Simulation summary

amorphous In-Zn oxide (In:Zn = 1:2), Zn atom (bonded to 4 O at 1.95 to 2.02 Å), defect-free, quenched sample 6 by r²SCAN (remark: such values missed their lab check; a learned potential made the glass) => QCC C_Q for Zn-67 -15.7 MHz, electric field gradient asymmetry parameter 0.17
amorphous In-Ga-Zn-O (In:Ga:Zn = 1:3:2), Zn atom (bonded to 4 O and 1 H; to 5 O without the defect; 1.93 Å from the defect) at an O vacancy holding two H (charge 0; as two H on metals; the missing O was bonded to 2 Ga and 2 Zn; nearest metals Zn at 1.9 Å, Ga at 2.0 Å, Ga at 2.1 Å, Zn at 2.4 Å and Zn at 3.4 Å) by r²SCAN (remark: such values missed their lab check; a learned potential made the glass) => QCC C_Q for Zn-67 -12.9 MHz, electric field gradient asymmetry parameter 0.69